Simulation summary

DFT-r2SCAN gives monoclinic Mg₂ScNbN₄ in No. 10 a scandium 3d occupation number per atom of 1.4, an occupied Sc 3d band center relative to the valence band maximum of -2.76 eV, a niobium 4d occupation number per atom of 2.9, an occupied Nb 4d band center relative to the valence band maximum of -3.93 eV, a nitrogen 2p occupation number per atom of 4.5 and an occupied N 2p band center relative to the valence band maximum of -2.66 eV.